Calculated properties

crystal & space group & theory & remark & result \\
\hline
orthorhombic Ag$_{3}$BiSe$_{4}$ & Amm2, no. 38 & HSE & doubtful: it includes the strain energy of another functional's geometry & energy relative to the ordered I-42m structure 31.32 meV atom⁻¹ \\
tetragonal LaCoSi & P4/nmm, no. 129 & GGA-PBEsol & - & density of states N(E) averaged over approximately E$_{F}$ ± 0.2 eV 0.511 states/eV per atom; degree of spin polarisation around E$_{F}$ 35.07 %; largest local spin magnetic moment μ$_{spin}$ 0.367 Bohr magnetons \\